parallel-stacked bilayer WS2 in AbA BcB registry, under 4 GPa of vertical compressive stress, atomic planes lettered upward, capitals mark anions
functional: optB86b-vdW
remark: not checked against measurements
absolute VBM position (referenced to the vacuum above): -5.320 eV
CBM energy referenced to the top-surface vacuum level: -4.149 eV

a 4-layer stack of InSe in AbbA BaaB AbbA BaaB stacking, sites lettered from the bottom, anions in capitals
functional: LDA
remark: not checked against measurements
absolute VBM position (referenced to the vacuum above): -5.595 eV
CBM energy referenced to the top-surface vacuum level: -4.867 eV

5-layer stack of BN in Ab Bc Ca Ab Bc stacking, bottom-up stacking notation, uppercase anions
functional: rev-vdW-DF2 with spin-orbit coupling
remark: not checked against measurements
VB edge position at K relative to E_vac on the upper side: -5.480 eV
proportion of the valence-band-edge state localised in layer 1 from the bottom: 100 %
proportion of the valence-band-edge state localised in layer 2 from the bottom: 0.00 %
proportion of the valence-band-edge state localised in layer 3 from the bottom: 0.00 %
proportion of the valence-band-edge state localised in layer 4 from the bottom: 0.00 %
proportion of the valence-band-edge state localised in layer 5 from the bottom: 0.00 %

a bilayer of WSSe (S-W-Se from the bottom) on MoSe2 in AbA BcB stacking, sites lettered from the bottom, anions in capitals, strained to a common lattice
functional: HSE06 on r²SCAN+rVV10 geometries
remark: not checked against measurements
valence band edge Ev at the zone centre relative to the vacuum above the top surface: -4.933 eV
proportion of the valence-band-edge state localised in layer 1 from the bottom: 47 %
proportion of the valence-band-edge state localised in layer 2 from the bottom: 53 %
CBM at K vs. vacuum (top surface): -3.446 eV
layer-projected weight of the conduction band minimum (CBM) on layer 1 from the bottom: 0.00 %
layer-projected weight of the conduction band minimum (CBM) on layer 2 from the bottom: 100 %

AcBbA BcCaB-stacked α-In2Se3 bilayer with the fourfold-coordinated sides facing inward, under 1 GPa of vertical compressive stress, atomic planes lettered upward, capitals mark anions
functional: optB86b-vdW
remark: not checked against measurements; a layer's own planes slip at some shifts, so it may keep its form only by symmetry
absolute VBM position (referenced to the vacuum above): -6.459 eV
CBM energy referenced to the top-surface vacuum level: -5.968 eV

BN monolayer on a polar CuInP2Se6 monolayer, √7×√7/1×1 supercell, twist angle 19°, polar layer strained to match, its polarization pointing toward BN, which is on its Cu side
functional: rev-vdW-DF2
remark: not checked against measurements
absolute VBM position (referenced to the vacuum above): -5.623 eV
CBM energy referenced to the top-surface vacuum level: -4.856 eV

anti-aligned SnS2-on-ZrS2 bilayer in the AbC BaC registry, sites labeled bottom to top, uppercase for anions and lowercase for cations, strained to the same lattice parameter
functional: optB86b-vdW
remark: not checked against measurements
absolute VBM position (referenced to the vacuum above): -6.616 eV
CBM energy referenced to the top-surface vacuum level: -5.567 eV

a 5-layer stack of MoS2 in AbA BcB CaC AbA BcB stacking, sites lettered from the bottom, anions in capitals
functional: rev-vdW-DF2
remark: not checked against measurements
absolute VBM position (referenced to the vacuum above): -5.623 eV
CBM energy referenced to the top-surface vacuum level: -4.727 eV

untwisted (0°) bilayer of PtS2 atop GaS with the bottom-to-top stacking sequence AbbA BcA, sites labeled bottom to top, uppercase for anions and lowercase for cations, strained to the same lattice parameter
functional: HSE06 on r²SCAN+rVV10 geometries
remark: not checked against measurements
VBM relative to the vacuum level above (at 0.23 of the way from Γ to K): -6.619 eV
proportion of the valence-band-edge state localised in layer 1 from the bottom: 54 %
proportion of the valence-band-edge state localised in layer 2 from the bottom: 46 %
conduction band edge at a fraction 0.46 of the Γ→M path, referenced to the vacuum level above the slab: -4.380 eV
layer-projected weight of the conduction band minimum (CBM) on layer 1 from the bottom: 3 %
layer-projected weight of the conduction band minimum (CBM) on layer 2 from the bottom: 97 %

an antiparallel bilayer of ZrSe2 in AbC AcB stacking, under a vertical pressure of 2 GPa, sites lettered from the bottom, anions in capitals
functional: optB86b-vdW
remark: not checked against measurements
absolute VBM position (referenced to the vacuum above): -5.610 eV
CBM energy referenced to the top-surface vacuum level: -5.283 eV

WSe2 (4 layers, stacking order AbA CaC BcB CbC), bottom-up stacking notation, uppercase anions
functional: LDA
remark: not checked against measurements
absolute VBM position (referenced to the vacuum above): -5.032 eV
CBM energy referenced to the top-surface vacuum level: -4.046 eV

monolayer SnSe2 on a polar monolayer of CuInP2Se6, √3×√3 on 1×1 cells, rotated by 30°, the polar layer strained to fit, the polar layer's dipole away from SnSe2, which lies on its side without the Cu
functional: HSE06 on r²SCAN+rVV10 geometries
remark: not checked against measurements
valence band maximum relative to the vacuum above (at 0.31 of the way from Γ to K in the supercell's folded zone): -6.545 eV
proportion of the valence-band-edge state localised in layer 1 from the bottom: 2 %
proportion of the valence-band-edge state localised in layer 2 from the bottom: 98 %
conduction band minimum relative to the vacuum above (at M in the supercell's folded zone): -5.039 eV
layer-projected weight of the conduction band minimum (CBM) on layer 1 from the bottom: 4 %
layer-projected weight of the conduction band minimum (CBM) on layer 2 from the bottom: 96 %

anti-aligned PtSe2-on-HfSe2 bilayer in the AbC AcB registry, sites labeled bottom to top, uppercase for anions and lowercase for cations, strained to the same lattice parameter
functional: LDA
remark: not checked against measurements
absolute VBM position (referenced to the vacuum above): -5.618 eV
CBM energy referenced to the top-surface vacuum level: -5.328 eV

stack of α-In2Se3-type Ga2Se3 (fourfold side up), α-In2Se3-type Ga2Se3 (fourfold side down) and α-In2Se3-type Ga2Se3 (fourfold side down) (bottom to top) in AcBbA BaAcB AbBcA stacking, bottom-up stacking notation, uppercase anions
functional: HSE06 on r²SCAN+rVV10 geometries
remark: not checked against measurements
VB maximum at 0.32 of the Γ-to-M segment (upper vacuum level set to zero): -6.624 eV
proportion of the valence-band-edge state localised in layer 1 from the bottom: 0.00 %
proportion of the valence-band-edge state localised in layer 2 from the bottom: 0.00 %
proportion of the valence-band-edge state localised in layer 3 from the bottom: 100 %
energy of the conduction band bottom at the zone centre with the top-side vacuum level set to zero: -6.206 eV
layer-projected weight of the conduction band minimum (CBM) on layer 1 from the bottom: 50 %

SnS-type phase of monolayer SnS, with -2% biaxial strain applied, after relaxing an initially polar structure
functional: r²SCAN
remark: not checked against measurements
absolute VBM position (referenced to the vacuum above): -4.901 eV
CBM energy referenced to the top-surface vacuum level: -3.128 eV

bilayer of H-MoSTe (S-Mo-Te from the bottom) on WSe2 in AbA BcB stacking, sites labeled bottom to top, uppercase for anions and lowercase for cations, strained to the same lattice parameter
functional: LDA
remark: not checked against measurements
absolute VBM position (referenced to the vacuum above): -3.823 eV
CBM energy referenced to the top-surface vacuum level: -3.545 eV

5-layer stack of H-MoTe2 in AbA BcB AbA BcB AbA stacking, bottom-up stacking notation, uppercase anions
functional: rev-vdW-DF2
remark: not checked against measurements
absolute VBM position (referenced to the vacuum above): -4.961 eV
CBM energy referenced to the top-surface vacuum level: -4.136 eV

bilayer heterostructure of H-MoSTe atop MoSe2 (stacking sequence AbA BaB, S-Mo-Te with S at the interface), sites labeled bottom to top, uppercase for anions and lowercase for cations, strained to the same lattice parameter
functional: HSE06 on r²SCAN+rVV10 geometries
remark: not checked against measurements
valence band edge Ev at the zone centre relative to the vacuum above the top surface: -4.031 eV
proportion of the valence-band-edge state localised in layer 1 from the bottom: 60 %
proportion of the valence-band-edge state localised in layer 2 from the bottom: 40 %
conduction-band minimum (CBM) located 0.56 of the way from Γ to K, measured from the upper-surface vacuum level: -3.133 eV
layer-projected weight of the conduction band minimum (CBM) on layer 1 from the bottom: 2 %
layer-projected weight of the conduction band minimum (CBM) on layer 2 from the bottom: 98 %

an antiparallel bilayer of PtS2 in AbC AcB stacking, at -2% biaxial strain, sites lettered from the bottom, anions in capitals
functional: rev-vdW-DF2 with spin-orbit coupling
remark: not checked against measurements
VBM relative to the vacuum level above (at 0.29 of the way from Γ to K): -5.951 eV
proportion of the valence-band-edge state localised in layer 1 from the bottom: 57 %
proportion of the valence-band-edge state localised in layer 2 from the bottom: 43 %
conduction-band minimum (CBM) located 0.71 of the way from Γ to K, measured from the upper-surface vacuum level: -4.875 eV
layer-projected weight of the conduction band minimum (CBM) on layer 1 from the bottom: 30 %
layer-projected weight of the conduction band minimum (CBM) on layer 2 from the bottom: 70 %

antiparallel bilayer of GaSe-type AlTe on InSe in AbbA BaaB stacking, sites labeled bottom to top, uppercase for anions and lowercase for cations, strained to the same lattice parameter
functional: LDA
remark: not checked against measurements
absolute VBM position (referenced to the vacuum above): -5.384 eV
CBM energy referenced to the top-surface vacuum level: -4.289 eV

two-layer vdW heterostructure stacked AbA BcB with MoSe2 beneath MoSSe (Se-Mo-S from the bottom), sites labeled bottom to top, uppercase for anions and lowercase for cations, strained to the same lattice parameter
functional: rev-vdW-DF2
remark: not checked against measurements
absolute VBM position (referenced to the vacuum above): -6.062 eV
CBM energy referenced to the top-surface vacuum level: -4.898 eV

single-layer Ga2S3 with an α-In2Se3-type structure, biaxial strain ε = -2%, relaxation started from a polar configuration, tetrahedrally coordinated metal below and octahedrally coordinated metal above
functional: HSE06 on r²SCAN+rVV10 geometries
remark: not checked against measurements
VB maximum at 0.27 of the Γ-to-M segment (upper vacuum level set to zero): -7.359 eV
conduction band minimum at M relative to the top vacuum level: -4.695 eV

1L-NbOCl2 in the NbOI2-type phase, with +2% biaxial strain applied, after relaxing an initially polar structure
functional: HSE06 on r²SCAN+rVV10 geometries
remark: not checked against measurements
valence band maximum relative to the vacuum above (at X): -6.664 eV
CBM at Y vs. vacuum (top surface): -4.698 eV

2L GaSe in the parallel AbbA BccB structure, bottom-up stacking notation, uppercase anions
functional: LDA
remark: not checked against measurements
absolute VBM position (referenced to the vacuum above): -5.623 eV
CBM energy referenced to the top-surface vacuum level: -4.047 eV

single-layer PtS2 stacked on polar single-layer Ga2S3 with the α-In2Se3 structure, 1×1 PtS2 on the octahedral side of a 1×1 polar layer, the latter strained to match with its dipole pointing away from the interface
functional: optB86b-vdW
remark: not checked against measurements
absolute VBM position (referenced to the vacuum above): -6.364 eV
CBM energy referenced to the top-surface vacuum level: -5.222 eV

bilayer of WSSe (Se-W-S from the bottom) on MoSSe (S-Mo-Se from the bottom) in AbA CaC stacking, sites labeled bottom to top, uppercase for anions and lowercase for cations, strained to the same lattice parameter
functional: rev-vdW-DF2 with spin-orbit coupling
remark: not checked against measurements
VB edge position at K relative to E_vac on the upper side: -5.801 eV
proportion of the valence-band-edge state localised in layer 1 from the bottom: 0.00 %
proportion of the valence-band-edge state localised in layer 2 from the bottom: 100 %
conduction-band minimum (CBM) located 0.55 of the way from Γ to K, measured from the upper-surface vacuum level: -4.630 eV
layer-projected weight of the conduction band minimum (CBM) on layer 1 from the bottom: 58 %
layer-projected weight of the conduction band minimum (CBM) on layer 2 from the bottom: 42 %

anti-aligned HfSe2-on-ZrSe2 bilayer in the AbC AcB registry, sites labeled bottom to top, uppercase for anions and lowercase for cations, strained to the same lattice parameter
functional: HSE06 on r²SCAN+rVV10 geometries
remark: not checked against measurements
valence band edge Ev at the zone centre relative to the vacuum above the top surface: -6.055 eV
proportion of the valence-band-edge state localised in layer 1 from the bottom: 86 %
proportion of the valence-band-edge state localised in layer 2 from the bottom: 14 %
conduction band minimum at M relative to the top vacuum level: -4.950 eV
layer-projected weight of the conduction band minimum (CBM) on layer 1 from the bottom: 100 %
layer-projected weight of the conduction band minimum (CBM) on layer 2 from the bottom: 0.00 %

stack of α-In2Se3-type In2S3 (fourfold side down), α-In2Se3-type In2S3 (fourfold side down) and α-In2Se3-type In2S3 (fourfold side up) (bottom to top) in AbBcA BcCaB CbAaC stacking, bottom-up stacking notation, uppercase anions
functional: rev-vdW-DF2 with spin-orbit coupling
remark: not checked against measurements; rough, as the gap is nearly or fully closed
VBM relative to the vacuum level above (at 0.41 of the way from Γ to K): -5.587 eV
proportion of the valence-band-edge state localised in layer 1 from the bottom: 0.00 %
proportion of the valence-band-edge state localised in layer 2 from the bottom: 54 %
proportion of the valence-band-edge state localised in layer 3 from the bottom: 46 %
energy of the conduction band bottom at the zone centre with the top-side vacuum level set to zero: -5.624 eV
layer-projected weight of the conduction band minimum (CBM) on layer 1 from the bottom: 89 %

1L-GeSe in the SnS-type phase, with -2% strain applied along armchair at constant zigzag lattice parameter, initialized polar and then relaxed
functional: r²SCAN
remark: not checked against measurements
absolute VBM position (referenced to the vacuum above): -4.988 eV
CBM energy referenced to the top-surface vacuum level: -3.352 eV

MoS2 monolayer on a polar CuInP2S6 monolayer, 2×2-on-1×1 heterostructure, misfit strain in the polar layer, its Cu side in contact, its dipole directed toward MoS2
functional: rev-vdW-DF2
remark: not checked against measurements
absolute VBM position (referenced to the vacuum above): -6.168 eV
CBM energy referenced to the top-surface vacuum level: -4.859 eV

single-layer ZrSe2 stacked on polar single-layer In2S3 with the α-In2Se3 structure, 1×1 ZrSe2 on the octahedral side of a 1×1 polar layer, the latter strained to match with its dipole pointing away from the interface
functional: optB86b-vdW
remark: not checked against measurements; rough, as the gap is nearly or fully closed
absolute VBM position (referenced to the vacuum above): -5.714 eV
CBM energy referenced to the top-surface vacuum level: -5.623 eV

an antiparallel bilayer of HfS2 on H-MoTe2 in AbA CbA stacking, sites lettered from the bottom, anions in capitals, strained to a common lattice
functional: r²SCAN+rVV10
remark: not checked against measurements; rough, as the gap is nearly or fully closed
VB edge position at K relative to E_vac on the upper side: -5.290 eV
proportion of the valence-band-edge state localised in layer 1 from the bottom: 100 %
proportion of the valence-band-edge state localised in layer 2 from the bottom: 0.00 %
conduction band minimum at M relative to the top vacuum level: -5.189 eV
layer-projected weight of the conduction band minimum (CBM) on layer 1 from the bottom: 3 %
layer-projected weight of the conduction band minimum (CBM) on layer 2 from the bottom: 97 %